First-principles data

TaNbC<sub>2</sub> (P-6, hexagonal) by r²SCAN+rVV10+SOC → E<sub>form</sub> -0.19 eV/atom
Li4YNbO6 (C2) by PBEsol → E<sub>form</sub> -2.67 eV/atom
VMoZn<sub>6</sub> (P4/mmm, tetragonal) by PET-MAD-S 1.6 (machine-learned potential) → E<sub>form</sub> -0.10 eV/atom
Hg2SbBr (R3m) by PBE+D3(BJ) → E<sub>form</sub> -0.13 eV/atom
Rb<sub>2</sub>TaCl<sub>6</sub> (Fm-3m, cubic) by PBE → E<sub>form</sub> -1.67 eV/atom; vs experimental value: Rb2TaCl6 (phase not stated): formation enthalpy = -1669 kJ/mol (single crystal, 298 K)
TiSn<sub>3</sub>Se<sub>8</sub> (P-3m1, trigonal) by PBE+D3(BJ) → E<sub>form</sub> -0.53 eV/atom
Mn<sub>2</sub>NCl (Pm, monoclinic) by PBEsol → E<sub>form</sub> -0.40 eV/atom
NbW3CrN5 (P3m1) by MACE-MPA-0 (machine-learned potential) → E<sub>form</sub> -0.44 eV/atom
magnesium zirconium trioxide (P4mm, tetragonal) by MACE-MPA-0+D3(BJ) (machine-learned potential) → E<sub>form</sub> -2.94 eV/atom
In8N7Sb (Cm) by r2SCAN → E<sub>form</sub> 0.06 eV/atom
ZrTi<sub>3</sub>N<sub>4</sub> (Pm-3m, cubic) by vdW-DF-C09 → E<sub>form</sub> -2.23 eV/atom
HfZrTi<sub>2</sub>Se<sub>8</sub> (Pm, monoclinic) by PBE → E<sub>form</sub> -1.11 eV/atom
ZrTiSi2O8 (P321), P321 order with 100% unlike pairs by PBE → E<sub>form</sub> -2.94 eV/atom
MgCdScGa<sub>3</sub>O<sub>8</sub> (R3m, rhombohedral) by SevenNet-l3i5 (machine-learned potential) → E<sub>form</sub> -2.15 eV/atom
Mg<sub>4</sub>CaO<sub>5</sub> (Immm, orthorhombic) by SevenNet-l3i5+D3(BJ) (machine-learned potential) → E<sub>form</sub> -2.82 eV/atom
alpha-quartz GeO2 (P3221) by PBE → E<sub>form</sub> -1.57 eV/atom; vs experimental value: formation enthalpy = -131.7 kcal/mol (quartz type)
ZrTiS<sub>2</sub>Se<sub>2</sub> (P3m1, trigonal) by PBE+D3(BJ) → E<sub>form</sub> -1.37 eV/atom
Cd<sub>3</sub>AsSb (Pm-3m, cubic) by SevenNet-0 (machine-learned potential) → E<sub>form</sub> 0.22 eV/atom
Ni<sub>5</sub>Zn<sub>4</sub>Sn (P4/mmm, tetragonal) by PBE → E<sub>form</sub> -0.18 eV/atom
AgBiO3 (R-3) by optB88-vdW → E<sub>form</sub> -0.69 eV/atom
PbSnSbF (Amm2, orthorhombic) by LDA → E<sub>form</sub> -0.69 eV/atom
CrMn<sub>4</sub>Co<sub>10</sub>Ga<sub>5</sub> (R-3m, rhombohedral) by PBE → E<sub>form</sub> -0.20 eV/atom
ScCoH<sub>2</sub> (Pmmm, orthorhombic) by PBEsol → E<sub>form</sub> -0.27 eV/atom
NaSr2O6Br (Fm-3m) by PBEsol (remark: doubtful) → E<sub>form</sub> -1.54 eV/atom